Computed values

optB88-vdW//rev-vdW-DF2 run on the reaction CH2CHCHCH2O* + O* → CH2CHCHCHO* + OH* on Ru(0001) (remark: not checked against measurements) finished: energy change of the surface reaction, each species adsorbed on its own = 0.36 eV
rev-vdW-DF2 run on the reaction cyclo[CH(CH2CH3)CH2CH2CH2CH2CH2]* → cyclo[C(CH2CH3)CH2CH2CH2CH2CH2]* + H* on Mo(110) (remark: this method missed its lab check) finished: forward barrier Ea,fwd, referenced to the adsorbed reactant = 0.98 eV, saddle-point energy with respect to the gaseous reactant = 0.16 eV
DFT-r2SCAN run on alpha-quartz SiO₂, complex formed by a B atom occupying a Si lattice site and a C atom occupying a Si lattice site, charge 0, C1 symmetry, local vibrational mode: the 6th highest of 6, in a phonon gap (remark: its lab check passed, but had no case like this) finished: mode frequency (harmonic) = 915 1/cm, harmonic LVM frequency for ¹⁰B instead of ¹¹B at the defect B site = 921 1/cm
r2SCAN+rVV10 run on bare (1̄11) surface of monoclinic HfO₂, etch step SF6(g) → 3 F (each on 1 Hf) + SF3 (near the surface, with no covalent bond to it), where the SF3 is held as a cation (SF6 breaking its S-F bond), 1.31 nm² slab cell (remark: not checked against measurements) finished: initial-state adsorption energy E_ads (negative values indicate binding) = -0.45 eV